Calculated properties

Compound & Symmetry & System & Theory & Remark & Result \\
\hline
SnSi3C4 & P-43m & -2.4% uniaxial strain along [111] & DFT-r2SCAN & - & energy difference ΔE with respect to the unstrained lattice 9.969 meV atom⁻¹; σ$_{uniaxial}$ (tensile > 0) -11.44 GPa \\
Na$_{6}$Sn$_{2}$S$_{7}$ & C2/c, monoclinic & (100) biaxial strain, ε = -0.75% & PET-OMAD-S (machine-learned potential) & - & energy difference ΔE with respect to the unstrained lattice 0.308 meV atom⁻¹; direction-averaged in-plane stress σ$_{ip}$ (positive for tension) -0.280 GPa \\
ordered Hf$_{0.5}$Zr$_{0.5}$O$_{2}$ & P$\bar{4}$m2, tetragonal & -1% uniaxial deformation along [001] & DFT-PBEsol & - & energy difference ΔE with respect to the unstrained lattice 1.215 meV atom⁻¹; σ$_{uniaxial}$ (tensile > 0) -3.300 GPa \\
β-MnO2 & P42/mnm & +2.25% uniaxial strain along [110] & PET-OMat-S (machine-learned potential) & - & energy difference ΔE with respect to the unstrained lattice 5.383 meV atom⁻¹; σ$_{uniaxial}$ (tensile > 0) 7.552 GPa \\
IrCo$_{3}$Si$_{4}$ & R3, rhombohedral & +2% uniaxial deformation along [0001] & DFT-PBE & - & energy difference ΔE with respect to the unstrained lattice 4.180 meV atom⁻¹; σ$_{uniaxial}$ (tensile > 0) 5.655 GPa \\
ordered SnS$_{1.25}$Se$_{0.75}$ & P3m1, trigonal & (0001) biaxial strain, ε = -4.5% & PBE+D3(BJ) & - & energy difference ΔE with respect to the unstrained lattice 47.42 meV atom⁻¹; direction-averaged in-plane stress σ$_{ip}$ (positive for tension) -7.481 GPa \\
TiNb$_{2}$MoCo$_{8}$ & P$\bar{4}$m2, tetragonal & (100) biaxial strain, ε = +1% & PET-OMat-S (machine-learned potential) & - & energy difference ΔE with respect to the unstrained lattice 2.933 meV atom⁻¹; direction-averaged in-plane stress σ$_{ip}$ (positive for tension) 3.682 GPa \\
MgZnO2 & R-3m & +0.5% uniaxial strain along [11-20] & rigid-ion Morse (force field) & - & energy difference ΔE with respect to the unstrained lattice 0.194 meV atom⁻¹; σ$_{uniaxial}$ (tensile > 0) 1.314 GPa \\
CaLu2ZrCu4 & R-3m & +1.5% uniaxial strain along [0001], other dimensions held & MACE-MPA-0 (machine-learned potential) & - & energy difference ΔE with respect to the unstrained lattice 1.242 meV atom⁻¹; σ$_{uniaxial}$ (tensile > 0) 1.326 GPa \\
CuPt-ordered Ga$_{0.5}$Al$_{0.5}$As & - & +3% uniaxial deformation along [1$\bar{1}$00] & PET-OMat-S (machine-learned potential) & - & energy difference ΔE with respect to the unstrained lattice 6.781 meV atom⁻¹; σ$_{uniaxial}$ (tensile > 0) 3.052 GPa \\
MoSSe & P$\bar{6}$m2, hexagonal & strained +2.25% in shear between [1$\bar{1}$00] and [0001] & GFN1-xTB (tight binding) & doubtful: it relaxed to a cell whose proportions differ from the given one's by over 8% & energy difference ΔE with respect to the unstrained lattice 0.187 meV atom⁻¹; tangential stress 0.135 GPa \\
delafossite ScCuO$_{2}$ & R$\bar{3}$m, rhombohedral & +2.4% uniaxial deformation along [0001] & rigid-ion Morse (force field) & - & energy difference ΔE with respect to the unstrained lattice 10.20 meV atom⁻¹; σ$_{uniaxial}$ (tensile > 0) 10.49 GPa \\
Sn2Ge5Si & I-42m & -1% biaxial strain in the (001) plane & GFN1-xTB (tight binding) & - & energy difference ΔE with respect to the unstrained lattice 1.495 meV atom⁻¹; direction-averaged in-plane stress σ$_{ip}$ (positive for tension) -0.910 GPa \\
CoNi$_{2}$Si$_{6}$ & Immm, orthorhombic & (001) biaxial strain, ε = +1.5% & DFT-PBE & doubtful: it includes the strain energy of another functional's geometry & energy difference ΔE with respect to the unstrained lattice -2.219 meV atom⁻¹ \\
In$_{2}$Ga$_{5}$As$_{2}$Sb$_{5}$ & Cm, monoclinic & ε$_{biax}$ = +1% in the (100) plane, all other strains zero & DFT-PBEsol & - & energy difference ΔE with respect to the unstrained lattice 1.955 meV atom⁻¹; direction-averaged in-plane stress σ$_{ip}$ (positive for tension) 1.181 GPa \\
ordered CdS$_{0.6}$Se$_{0.4}$ & R3m, rhombohedral & +1.5% uniaxial deformation along [0001] & PET-MAD-S 1.6 (machine-learned potential) & - & energy difference ΔE with respect to the unstrained lattice 1.162 meV atom⁻¹; σ$_{uniaxial}$ (tensile > 0) 0.932 GPa \\
ScTi$_{4}$TaGa$_{8}$ & C2/m, monoclinic & -1% uniaxial deformation along [001] & PET-MAD-S 1.6 (machine-learned potential) & - & energy difference ΔE with respect to the unstrained lattice 0.768 meV atom⁻¹; σ$_{uniaxial}$ (tensile > 0) -1.508 GPa \\
HfWO$_{5}$ & Pmm2, orthorhombic & (001) biaxial strain, ε = +2% & DFT-PBEsol & - & energy difference ΔE with respect to the unstrained lattice 15.01 meV atom⁻¹; direction-averaged in-plane stress σ$_{ip}$ (positive for tension) 8.552 GPa \\
Sc$_{2}$O$_{3}$ & R$\bar{3}$c, rhombohedral & -1% uniaxial deformation along [0001] & rigid-ion Morse (force field) & - & energy difference ΔE with respect to the unstrained lattice 0.780 meV atom⁻¹; σ$_{uniaxial}$ (tensile > 0) -2.138 GPa \\
VCl$_{2}$ & C2/m, monoclinic & ε$_{biax}$ = -3% in the (001) plane, all other strains zero & PET-OMat-S+D3(BJ) (machine-learned potential) & doubtful: it relaxed to a cell whose proportions differ from the given one's by over 8% & energy difference ΔE with respect to the unstrained lattice 11.81 meV atom⁻¹; direction-averaged in-plane stress σ$_{ip}$ (positive for tension) -3.393 GPa \\
Cd2Zn2S3Se & P3m1 & +3% biaxial strain in the (0001) plane & PET-OMAD-S (machine-learned potential) & - & energy difference ΔE with respect to the unstrained lattice 12.43 meV atom⁻¹; direction-averaged in-plane stress σ$_{ip}$ (positive for tension) 2.810 GPa \\
ordered Sn$_{0.25}$Ge$_{0.75}$ & P$\bar{3}$m1, trigonal & ε$_{biax}$ = +4.5% in the (0001) plane, all other strains zero & PET-OMAD-S (machine-learned potential) & - & energy difference ΔE with respect to the unstrained lattice 37.37 meV atom⁻¹; direction-averaged in-plane stress σ$_{ip}$ (positive for tension) 4.687 GPa \\
ZnHgSSe & Pmm2 & +3% biaxial strain in the (001) plane, other dimensions held & Stillinger-Weber (force field) & - & energy difference ΔE with respect to the unstrained lattice 19.90 meV atom⁻¹; direction-averaged in-plane stress σ$_{ip}$ (positive for tension) 4.223 GPa \\
ordered W$_{0.75}$Mo$_{0.25}$S$_{2}$ & P$\bar{6}$m2, hexagonal & (0001) biaxial strain, ε = -1.5% & PBE+D3(BJ) & - & energy difference ΔE with respect to the unstrained lattice 7.492 meV atom⁻¹; direction-averaged in-plane stress σ$_{ip}$ (positive for tension) -4.718 GPa \\